crystal; space group; system; theory; remark; result
SiF3–NHSiF3 in an aqueous environment; -; starting structure, before any attack on the bond at the dash; ωB97M-V/SMD//B3LYP-D4; -; "Wiberg bond order (WBO) of the silicon–nitrogen bond to the leaving group 0.79; partial charge on the central Si from IAO population analysis 2.12 e; partial charge on the leaving nitrogen from intrinsic atomic orbital analysis -1.25 e; HOMO energy level (E_HOMO) -11.857 eV; lowest virtual orbital energy εL (possibly a diffuse state) 0.512 eV"
OH-functionalized amorphous SiO2 (4.1 groups/nm²); -; "reaction O-H* + O-Ga(NMe2)2* → (O)2Ga(NMe2)* + HNMe2 (later ligand exchange; following O-H* + Ga(NMe2)3 → O-Ga(NMe2)2* + HNMe2; the grafted Ga is bonded to one O and one OH of the surface), lateral cell size 1.45 nm²"; RPBE//r²SCAN+rVV10; "r2SCAN+rVV10 missed its lab check on barriers; one patch of a glass that a learned potential made; the starting surface has a lower form"; "E_act from the largest minimum-to-saddle rise 0.04 eV; transition-state energy relative to the adsorbed products 0.10 eV"
Al_Zr at the 180° domain wall on (100) in polar orthorhombic ZrO2 (space group Pca2_1); -; tetragonal order retained and polar layers in registry across the DW, defect charge -1, site (0, 0, 0) of the nonpolar reference cell, 1 defect/51 Å² of DW; PBEsol on r²SCAN+rVV10 geometries; "not checked against measurements; the fixed cell favours places midway through a step; the wall is held partway through a step, so it depends on the defects' spacing; uncorrected for its images' field, which can attract the wall"; binding energy between defect and domain wall, Eb > 0 for attraction 0.096 eV
wurtzite AlN; P63mc; Sc on Al's site next to a vacancy of N, charge +2, spin 1/2, about Cs symmetry; r²SCAN on HSE06 geometries; -; "net spin magnetization summed over all Al sites 0.50 electrons; net spin magnetization summed over all N sites 0.26 electrons; net spin magnetization summed over all Sc sites 0.24 electrons"
reaction SiCl* → Cl* + Si* on Ni-terminated δ-Ni2Si(100) (axes b < a < c) precovered with 15.3 Si per nm²; -; lateral cell area: 1.05 nm²; rev-vdW-DF2; the barrier may be too high, as the path starts above the reactants' lowest state; "d(Si–Cl) at the transition state for the bond being cleaved 2.51 Å; ν‡ (magnitude of the imaginary frequency, fixed slab) 72 1/cm; Q_ads^TS (Bader, net) -0.23 e; change in forward activation energy on including zero-point energy -0.04 eV"
amorphous oxide with a metal composition of In:Ga:Zn = 2:3:1; -; "H atom (neighbours In at 1.97 Å (which has 3 O), In at 2.07 Å (5 O); nearest O at 2.40 and 2.69 Å) at an O vacancy with one H 2.3 Å away (charge 0; as H on metal; the missing O was bonded to 2 In and 1 Ga; the metals nearest to the vacant site are Ga at 1.7 Å, In at 1.8 Å, In at 2.5 Å, Ga at 2.9 Å and Zn at 3.1 Å)"; DFT-r2SCAN; "not checked against measurements; a learned potential made the glass; this form is never the stable one in HSE06"; "isotropic hyperfine coupling a_iso(¹H) 368 MHz; principal ¹H hyperfine coupling constant of least magnitude 364 MHz; ¹H A-tensor principal value (middle by absolute value) 365 MHz; A_max(¹H) (hyperfine principal value of largest magnitude) 376 MHz"
otherwise hydrogen-terminated Si(110) surface; -; band of the Ge-Si stretch of SiH bonded to two Cl and Ge (one mode per cell) at the reacting site after the step SiH2Cl2(g) → SiHCl2* + H* (at two bonded surface atoms (bare Ge and bare Ge)), A_cell = 1.3 nm²; r²SCAN+rVV10; the product may have lower forms; "mean bond distance of the stretching bonds 2.399 Å; k∥ (Cartesian, interatomic, along the bond) 7.9 eV/Å²; band composition (share of the assigned motion) 67 %"
wurtzite gallium nitride; -; rhodium at the gallium position, charge 0, spin 1, about C3v symmetry, nucleus: Rh with 4 N at 1.99 to 2.07 Å, part of the defect and with the most spin; DFT-HSE06; "transition-metal guests' couplings missed their lab check; the orbital term is left out, and may be large"; "principal component of the ¹⁰³Rh A tensor smallest in absolute value 26.1 MHz; intermediate-magnitude principal value of the ¹⁰³Rh hyperfine tensor 26.1 MHz; largest-magnitude principal value of the ¹⁰³Rh hyperfine tensor 75.8 MHz; core-polarisation contribution to A_iso(Rh-103) 12.1 MHz"
diffusion of the pair of substitutional S and a vacancy on Cu sites along the coincidence interface of Al-terminated θ-CuAl2(001) with TiN(001); -; matched at 1:4 surface cells, rotated by 0°, TiN strained by 0.3% and 0.3%; DFT-r2SCAN; "this method missed its lab check; an idealized interface; a path might leave an antisite behind; the defect's lowest form includes an antisite, and might come apart; a lower path may exist"; "excess migration barrier over bulk for the easiest direction 0.37 eV; migration barrier in the easiest direction minus the bulk's, plus the segregation energy 0.13 eV"
β-Si3N4(0001) terminated with 6.0 NH2/nm² and 6.0 NH/nm²; -; etch step (*N)2(*NH)Si(NH2) + HCl(g) → (*N)2(*NH)SiCl + NH3(g) (HCl replacing NH2), A = 1.50 nm² per surface cell; rev-vdW-DF2//r²SCAN+rVV10; "r2SCAN+rVV10 missed its lab check on barriers; a higher saddle may lie on the way; the saddle covers only a later part of the step"; "activation energy from the adsorbed state 1.77 eV; ETS relative to the separated reactants 0.82 eV; overall barrier including desorption (largest rise from any state to a later one) 1.77 eV"
isolated Co adatom on Ta(110) with 25% Si in the top layer; -; -; transition-state theory on r²SCAN+rVV10; "not checked against measurements; the adatom is metastable, as it's lower once it enters or rearranges the surface; a lower route may have been missed; probably depends on the cell's size; the added element's arrangement is assumed; the prefactor is assumed, and may be tenfold off"; "exchange frequency per pathway with a surface atom at 25 °C 0.48 s⁻¹; exchange frequency per pathway with a surface atom at 100 °C 210 s⁻¹; exchange frequency per pathway with a surface atom at 250 °C 220000 s⁻¹; exchange frequency per pathway with a surface atom at 400 °C 1.1e+07 s⁻¹"
chlorine-on-oxygen substitutional defect in InGaZnO4 (amorphous, 270 K/ps cooling); -; O site originally coordinated by Ga (1.84 Å), two Zn (2.05 and 2.18 Å) and In (2.14 Å); HSE06 (relaxed in HSE06); "a learned potential made the glass; not checked against measurements; one site in one model; includes a lasting rearrangement of the glass"; "energy of the oxygen vacancy filling reaction with half a molecule of Cl2 (defect charge 0 unfilled and +1 filled, Fermi level at the conduction band minimum, negative if favoured) -1.77 eV; energy of the oxygen vacancy filling reaction with half a molecule of Cl2 (defect charge +2 unfilled and +1 filled, Fermi level at the conduction band minimum, negative if favoured) -3.01 eV"
luzonite AlGa3As4; -; copper at an interstitial site, chemically ordered alloy; DFT-r2SCAN; the guest may have taken a host atom's site; shortest Cu–As bond length, q = -1 2.30 Å
Ge(110) with one F on each top Ge atom; -; "etch step (*Ge)GeF3 + Br2(g) → *GeBr + GeBrF3(g) (Br2 breaking the last Ge-Ge back bond; once the site has reacted with 2 F2), A = 1.36 nm² per surface cell"; r²SCAN+rVV10; -; difference in zero-point vibrational energy between the separated products and the separated reactants 0.01 eV
Hf0.5Zr0.5O2/SiO2/(001) Si heterostructure; -; "interstitial H (charge +1; 1.4 Å into the amorphous Hf0.5Zr0.5O2 from the SiO2/Hf0.5Zr0.5O2 interface nearest the channel's lower face; nearest its centre are H at 0.0 Å, O at 1.0 Å and O at 1.9 Å) in a stack"; PBEsol on HSE06 geometries; "atoms' shifts narrowly missed their lab check; one small model of the interface"; "defect-induced O 1s core-level binding-energy shift without final-state effects, for an individual atom 1.0 Å from the defect centre 0.88 eV; defect-induced O 1s core-level binding-energy shift without final-state effects, for an individual atom 1.9 Å from the defect centre 0.44 eV; average initial-state O 1s BE shift due to the defect for 2 atoms 2.6 Å from its center 0.09 eV; defect-induced Si 2p core-level binding-energy shift without final-state effects, for an individual atom 2.8 Å from the defect centre 0.20 eV; defect-induced Hf 4f BE shift without final-state effects (one atom 2.8 Å from the defect center, lower signed value of the 2 site types there) 0.11 eV; initial-state ΔBE(Hf 4f) due to the defect (single atom, higher ΔBE of 2 site types 2.8 Å from defect center) 0.48 eV"
gas-phase ion-pair formation e⁻ + NbF5(NHMe2) → NbF5⁻ + HNMe2⁺ + e⁻; -; -; B2GP-PLYP-D3(BJ)//ωB97X-D3(BJ); not checked against measurements; thermochemical onset at 0 K 7.77 eV